r2SCAN+D4 gives Br$_{2}$NbS$_{2}$ (P$\bar{1}$) a ρ$_{calc}$ of 4.23 g/cm^3 and a decomposition energy ΔE$_{d}$ (compound minus competing phases) of -47 meV/atom.

rev-vdW-DF2 predicts that copper(II) bromide (CuBr$_{2}$) (I$\bar{4}$) has a calculated minimum direct energy gap of 0.27 eV.